Simulation summary

Y3Ni2Si2 (space group Immm) was studied in DFT (r2SCAN), where its unscreened Drude plasma energy equals 2.88 eV, its minimum Drude plasma frequency over polarization directions equals 2.18 eV, its lowest plasmon excitation energy equals 14.73 eV, its Q_LSP (−ε′/ε″) at 633 nm equals 0.28, its solar absorptance of an opaque sample equals 44 % and its visible transmittance T_vis at a film thickness of 10 nm equals 37 %.
Within DFT (r2SCAN), Ga9Pt2Yb3 (space group Immm) is found to have an unscreened Drude plasma energy of 2.84 eV, a minimum Drude plasma frequency over polarization directions of 2.50 eV, a lowest plasmon excitation energy of 14.70 eV, a solar absorptance of an opaque sample of 40 %, a visible transmittance T_vis at a film thickness of 10 nm of 17 % and a hyperbolic bandwidth of 0.00 eV.
Sr2SnSi2 (space group Cmmm) was studied in DFT (r2SCAN), where its unscreened Drude plasma energy equals 4.00 eV, its minimum Drude plasma frequency over polarization directions equals 3.42 eV, its lowest plasmon excitation energy equals 12.56 eV, its Q_LSP (−ε′/ε″) at 633 nm equals 0.07, its solar absorptance of an opaque sample equals 50 % and its visible transmittance T_vis at a film thickness of 10 nm equals 36 %.
Within DFT (r2SCAN), Al2AuCu2PtSc2 (space group P-4m2) is found to have an unscreened Drude plasma energy of 4.87 eV, a lowest plasmon excitation energy of 14.39 eV, a Q_LSP (−ε′/ε″) at 633 nm of 0.66, a solar absorptance of an opaque sample of 41 %, a visible transmittance T_vis at a film thickness of 10 nm of 41 % and a hyperbolic bandwidth of 0.00 eV.
Within DFT (r2SCAN), Cu3NiSn4Sr2 (space group P-4m2) is found to have an unscreened Drude plasma energy of 5.10 eV, a minimum Drude plasma frequency over polarization directions of 2.88 eV, a lowest plasmon excitation energy of 12.31 eV, a Q_LSP (−ε′/ε″) at 633 nm of 0.70, a solar absorptance of an opaque sample of 37 % and a visible transmittance T_vis at a film thickness of 10 nm of 43 %.
Within DFT (r2SCAN), BaIn2IrPd (space group P4/nmm) is found to have an unscreened Drude plasma energy of 4.02 eV, a minimum Drude plasma frequency over polarization directions of 3.00 eV, a lowest plasmon excitation energy of 10.51 eV, a Q_LSP (−ε′/ε″) at 633 nm of 0.36, a solar absorptance of an opaque sample of 39 % and a visible transmittance T_vis at a film thickness of 10 nm of 31 %.
Within DFT (r2SCAN), Rh4Y5Zn (space group P4/mmm) is found to have an unscreened Drude plasma energy of 3.96 eV, a minimum Drude plasma frequency over polarization directions of 3.18 eV, a lowest plasmon excitation energy of 11.53 eV, a Q_LSP (−ε′/ε″) at 633 nm of 0.53, a solar absorptance of an opaque sample of 40 % and a visible transmittance T_vis at a film thickness of 10 nm of 45 %.
Ni8P (space group I4/mmm) was studied in DFT (r2SCAN), where its unscreened Drude plasma energy equals 4.70 eV, its minimum Drude plasma frequency over polarization directions equals 4.62 eV, its lowest plasmon excitation energy equals 14.77 eV, its Q_LSP (−ε′/ε″) at 633 nm equals 0.59, its solar absorptance of an opaque sample equals 30 % and its visible transmittance T_vis at a film thickness of 10 nm equals 20 %.
Rh2RuTi (space group P4/mmm) was studied in DFT (r2SCAN), where its unscreened Drude plasma energy equals 6.58 eV, its minimum Drude plasma frequency over polarization directions equals 6.37 eV, its lowest plasmon excitation energy equals 9.80 eV, its solar absorptance of an opaque sample equals 31 %, its visible transmittance T_vis at a film thickness of 10 nm equals 9 % and its hyperbolic bandwidth equals 0.00 eV.
AlMn2 (space group Cmcm) was studied in DFT (r2SCAN), where its unscreened Drude plasma energy equals 4.43 eV, its minimum Drude plasma frequency over polarization directions equals 3.60 eV, its lowest plasmon excitation energy equals 16.74 eV, its solar absorptance of an opaque sample equals 44 %, its visible transmittance T_vis at a film thickness of 10 nm equals 24 % and its hyperbolic bandwidth equals 0.00 eV.
Within r²SCAN+rVV10, Y3GeTe2 (space group C2/c) is found to have an unscreened Drude plasma energy of 3.58 eV, a minimum Drude plasma frequency over polarization directions of 3.31 eV, a lowest plasmon excitation energy of 1.09 eV, an above-plasmon transparency window width of 0.00 eV, a solar absorptance of an opaque sample of 63 % and a visible transmittance T_vis at a film thickness of 10 nm of 44 %.
Within DFT (r2SCAN), uranium dodecaboride (space group Fm-3m) is found to have an unscreened Drude plasma energy of 2.66 eV, a solar absorptance of an opaque sample of 53 %, a visible transmittance T_vis at a film thickness of 10 nm of 32 % and an average interband ε₂ between 800 and 2500 nm of 23.
Within DFT (r2SCAN), CuGa2Lu (space group Cmcm) is found to have an unscreened Drude plasma energy of 4.55 eV, a minimum Drude plasma frequency over polarization directions of 4.15 eV, a lowest plasmon excitation energy of 14.72 eV, a solar absorptance of an opaque sample of 42 %, a visible transmittance T_vis at a film thickness of 10 nm of 17 % and a hyperbolic bandwidth of 0.00 eV.
La6SbSe2S3 (space group C2/m) was studied in r²SCAN+rVV10, where its unscreened Drude plasma energy equals 3.02 eV, its minimum Drude plasma frequency over polarization directions equals 2.55 eV, its lowest plasmon excitation energy equals 11.41 eV, its solar absorptance of an opaque sample equals 52 %, its visible transmittance T_vis at a film thickness of 10 nm equals 68 % and its hyperbolic bandwidth equals 0.00 eV.
Within DFT (r2SCAN), Co2Y (space group P6/mmm) is found to have an unscreened Drude plasma energy of 2.52 eV, a minimum Drude plasma frequency over polarization directions of 1.17 eV, a lowest plasmon excitation energy of 13.40 eV, a solar absorptance of an opaque sample of 44 %, a visible transmittance T_vis at a film thickness of 10 nm of 15 % and a hyperbolic bandwidth of 0.00 eV.
Within DFT (r2SCAN), Ga2PtSr2 (space group C2/m) is found to have an unscreened Drude plasma energy of 3.25 eV, a minimum Drude plasma frequency over polarization directions of 1.98 eV, a lowest plasmon excitation energy of 11.54 eV, a Q_LSP (−ε′/ε″) at 633 nm of 0.57, a solar absorptance of an opaque sample of 39 % and a visible transmittance T_vis at a film thickness of 10 nm of 40 %.
Within DFT (r2SCAN), In6Pd (space group P4/mmm) is found to have an unscreened Drude plasma energy of 7.60 eV, a minimum Drude plasma frequency over polarization directions of 7.11 eV, a lowest plasmon excitation energy of 11.26 eV, a Q_LSP (−ε′/ε″) at 633 nm of 2.0, a solar absorptance of an opaque sample of 14 % and a visible transmittance T_vis at a film thickness of 10 nm of 18 %.
Ir3SiZr2 (space group R-3m) was studied in DFT (r2SCAN), where its unscreened Drude plasma energy equals 4.50 eV, its minimum Drude plasma frequency over polarization directions equals 3.83 eV, its lowest plasmon excitation energy equals 20.40 eV, its solar absorptance of an opaque sample equals 41 %, its visible transmittance T_vis at a film thickness of 10 nm equals 21 % and its hyperbolic bandwidth equals 0.00 eV.
Within DFT (r2SCAN), Ru3IrGa4 (space group Pmmm) is found to have an unscreened Drude plasma energy of 6.45 eV, a minimum Drude plasma frequency over polarization directions of 5.88 eV, a lowest plasmon excitation energy of 19.71 eV, a solar absorptance of an opaque sample of 39 %, a visible transmittance T_vis at a film thickness of 10 nm of 41 % and a hyperbolic bandwidth of 0.00 eV.
Within DFT (r2SCAN), BaRh6Sb3Si (space group P-6m2) is found to have an unscreened Drude plasma energy of 3.24 eV, a lowest plasmon excitation energy of 16.45 eV, a solar absorptance of an opaque sample of 46 %, a visible transmittance T_vis at a film thickness of 10 nm of 21 %, a hyperbolic bandwidth of 0.00 eV and an average interband ε₂ between 800 and 2500 nm of 28.
Within DFT (r2SCAN), ZrRu6P4 (space group P-6m2) is found to have an unscreened Drude plasma energy of 2.84 eV, a minimum Drude plasma frequency over polarization directions of 2.12 eV, a lowest plasmon excitation energy of 23.37 eV, a solar absorptance of an opaque sample of 45 %, a visible transmittance T_vis at a film thickness of 10 nm of 17 % and a hyperbolic bandwidth of 0.00 eV.
Ba2InZn5 (space group Cmcm) was studied in DFT (r2SCAN), where its unscreened Drude plasma energy equals 2.93 eV, its minimum Drude plasma frequency over polarization directions equals 2.36 eV, its lowest plasmon excitation energy equals 10.14 eV, its Q_LSP (−ε′/ε″) at 633 nm equals 0.77, its solar absorptance of an opaque sample equals 35 % and its visible transmittance T_vis at a film thickness of 10 nm equals 38 %.
AsBi2Te3Y6 (space group C2/m) was studied in r²SCAN+rVV10, where its unscreened Drude plasma energy equals 2.73 eV, its minimum Drude plasma frequency over polarization directions equals 2.35 eV, its lowest plasmon excitation energy equals 15.59 eV, its solar absorptance of an opaque sample equals 61 %, its visible transmittance T_vis at a film thickness of 10 nm equals 50 % and its hyperbolic bandwidth equals 0.00 eV.
BaIn2Rh2 (space group C2/m) was studied in DFT (r2SCAN), where its unscreened Drude plasma energy equals 2.77 eV, its minimum Drude plasma frequency over polarization directions equals 2.36 eV, its lowest plasmon excitation energy equals 10.15 eV, its Q_LSP (−ε′/ε″) at 633 nm equals 0.28, its solar absorptance of an opaque sample equals 40 % and its visible transmittance T_vis at a film thickness of 10 nm equals 27 %.
Within DFT (r2SCAN), Al4Sr (space group I4/mmm) is found to have an unscreened Drude plasma energy of 4.39 eV, a minimum Drude plasma frequency over polarization directions of 2.45 eV, a lowest plasmon excitation energy of 12.86 eV, a solar absorptance of an opaque sample of 40 %, a visible transmittance T_vis at a film thickness of 10 nm of 13 % and a hyperbolic bandwidth of 0.27 eV.
AgLa2Ru (space group P2/m) was studied in DFT (r2SCAN), where its unscreened Drude plasma energy equals 4.04 eV, its minimum Drude plasma frequency over polarization directions equals 3.66 eV, its lowest plasmon excitation energy equals 10.91 eV, its Q_LSP (−ε′/ε″) at 633 nm equals 0.10, its solar absorptance of an opaque sample equals 43 % and its visible transmittance T_vis at a film thickness of 10 nm equals 20 %.
BiCaLa (space group I4/mmm) was studied in r²SCAN+rVV10, where its unscreened Drude plasma energy equals 2.23 eV, its minimum Drude plasma frequency over polarization directions equals 0.96 eV, its lowest plasmon excitation energy equals 11.67 eV, its solar absorptance of an opaque sample equals 62 %, its visible transmittance T_vis at a film thickness of 10 nm equals 41 % and its hyperbolic bandwidth equals 0.13 eV.
Within r²SCAN+rVV10, AlAuBaSr (space group R3m) is found to have an unscreened Drude plasma energy of 2.88 eV, a minimum Drude plasma frequency over polarization directions of 2.01 eV, a lowest plasmon excitation energy of 8.00 eV, a Q_LSP (−ε′/ε″) at 633 nm of 0.80, a solar absorptance of an opaque sample of 38 % and a visible transmittance T_vis at a film thickness of 10 nm of 49 %.
FeMgSc2 (space group P4/mmm) was studied in DFT (r2SCAN), where its unscreened Drude plasma energy equals 3.88 eV, its minimum Drude plasma frequency over polarization directions equals 3.21 eV, its lowest plasmon excitation energy equals 12.64 eV, its Q_LSP (−ε′/ε″) at 633 nm equals 0.03, its solar absorptance of an opaque sample equals 42 % and its visible transmittance T_vis at a film thickness of 10 nm equals 25 %.
Within r²SCAN+rVV10, lanthanum diantimonide (space group Cmce) is found to have an unscreened Drude plasma energy of 3.76 eV, a minimum Drude plasma frequency over polarization directions of 0.76 eV, a lowest plasmon excitation energy of 14.79 eV, a solar absorptance of an opaque sample of 48 %, a visible transmittance T_vis at a film thickness of 10 nm of 38 % and a hyperbolic bandwidth of 1.09 eV.
AgIn2Se4 (space group P-42m) was studied in r²SCAN+rVV10, where its unscreened Drude plasma energy equals 2.39 eV, its minimum Drude plasma frequency over polarization directions equals 1.28 eV, its lowest plasmon excitation energy equals 14.39 eV, its solar absorptance of an opaque sample equals 74 %, its visible transmittance T_vis at a film thickness of 10 nm equals 83 % and its hyperbolic bandwidth equals 0.34 eV.
AsCrNi (space group P-62m) was studied in DFT (r2SCAN), where its unscreened Drude plasma energy equals 2.18 eV, its lowest plasmon excitation energy equals 20.83 eV, its solar absorptance of an opaque sample equals 50 %, its visible transmittance T_vis at a film thickness of 10 nm equals 28 %, its hyperbolic bandwidth equals 0.00 eV and its average interband ε₂ between 800 and 2500 nm equals 27.